{"compound": "amorphous InGaZnO4", "system": "O atom (bonded to 1 In, 1 Ga and 1 Zn; 2.74 Å from the defect) at an O vacancy holding one H (charge +1; as H on metal; the missing O was bonded to 1 In, 1 Ga and 1 Zn; nearest metals Ga at 2.0 Å, Zn at 2.0 Å, In at 2.5 Å, Zn at 3.2 Å and In at 3.4 Å)", "method": "LAK on r2SCAN geometries", "remark": "such values missed their lab check; a learned potential made the glass", "¹⁷O NMR quadrupolar coupling parameter C_Q [MHz]": 4.93}